## LiBiF4 in I41/a
r2SCAN meta-GGA results
Vzz(Li): 0.091 ×10²¹ V/m²
asymmetry parameter of the electric field gradient at Li: 0.00
absolute value of eQV_zz/h at the lithium nucleus: 0.088 MHz
highest pure quadrupole resonance frequency of lithium: 0.044 MHz
Vzz(Bi): -3.14 ×10²¹ V/m²
asymmetry parameter of the electric field gradient at Bi: 0.00

## CoSn4 in Ccce, orthorhombic
r2SCAN meta-GGA results
mean Bader charge on cobalt atoms: -0.44 e
mean Bader charge on tin atoms: 0.11 e